Simulation summary

| formula | symmetry | functional | result |
|---|---|---|---|
| CaCu3Ni4O12 | Im-3 | r²SCAN+U | colour CIELAB (L*) 62; colour CIELAB (a*) 10; colour CIELAB (b*) -5; colour CIELAB (C*) 12 |
| CaLaPuO6 | P-31c | r²SCAN shifted to the HSE06 gap | onset of direct absorption at 1 per μm 3.23 eV; calculated onset above band gap 0.05 eV; onset of direct absorption at 10 per μm 3.51 eV; direct absorption at 589 nm 0.00 per μm; efficiency of an ideal solar cell 0.5 μm thick by direct absorption 2.5 % |
| Ti2Sc2SbAs | I4mm | r2SCAN | mean Bader charge (Sc) 1.43 e; mean Bader charge (Ti) 0.64 e; mean Bader charge (Sb) -2.07 e; mean Bader charge (As) -2.07 e |
| Al5Rh3 | Cmmm | r2SCAN | states at the Fermi level 0.35 per eV per atom |
| Ga2IrOsNb2Li2 | P-4m2 | r2SCAN | reflectance (450 nm) 51 %; reflectance (550 nm) 50 %; reflectance (633 nm) 50 %; reflectance (650 nm) 51 % |
| TiCr2Li3Se6 | C2/m | r2SCAN | electrons per atom (filled shells, Cr 3d) 4.7; band centre from the valence band top (filled shells, Cr 3d) -2.85 eV; electrons per atom (filled shells, Ti 3d) 2.6; band centre from the valence band top (filled shells, Ti 3d) -2.41 eV; electrons per atom (filled shells, Se 4p) 4.9; band centre from the valence band top (filled shells, Se 4p) -3.42 eV |
| TlMnZrS3 | Cmcm | r2SCAN | field gradient Vzz (Zr) 1.85 ×10²¹ V/m²; field gradient's asymmetry (Zr) 0.69; quadrupole coupling size (Zr) 7.85 MHz; highest NQR line (Zr) 2.19 MHz |
| GaPtPdLi | I-4m2 | r2SCAN | quadrupole coupling size (Pd) 76.0 MHz; highest NQR line (Pd) 22.8 MHz; field gradient Vzz (Ga) -1.96 ×10²¹ V/m²; field gradient's asymmetry (Ga) 0.00; quadrupole coupling size (Ga) 8.09 MHz; highest NQR line (Ga) 4.05 MHz |
| HgPd6Ti | P4/mmm | r2SCAN | mean Bader basin volume (Ti) 9.4 Å³; mean Bader basin volume (Pd) 16.1 Å³; mean Bader basin volume (Hg) 17.6 Å³ |
| Co3Hf2 | Cmce | r2SCAN | field gradient Vzz (Hf) -7.46 ×10²¹ V/m²; field gradient's asymmetry (Hf) 0.00; quadrupole coupling size (Hf) 608 MHz; highest NQR line (Hf) 130 MHz |
| PdCu2SiSe4 | I-42m | r2SCAN | volume 21.1 Å³ per atom |
| Na3VSe4 | P-43m | r²SCAN + spin-orbit coupling | r2SCAN gap with the coupling 1.81 eV |
| MnFeCrO4 | P4122 | r²SCAN+U | bulk modulus 180 GPa |
| Mg2NbRh3 | P4/mmm | r2SCAN | colour CIELAB (L*) 77; colour CIELAB (a*) -3; colour CIELAB (b*) 2; colour CIELAB (C*) 4 |
| CrMg3N4 | Pmn21 | r2SCAN | elastic constant (C44) 67.1 GPa; elastic constant (C55) 71.6 GPa; elastic constant (C66) 54.6 GPa |
| NiZrP | P63/mmc | r2SCAN | colour CIELAB (L*) 71; colour CIELAB (a*) 0.00; colour CIELAB (b*) 3; colour CIELAB (C*) 3 |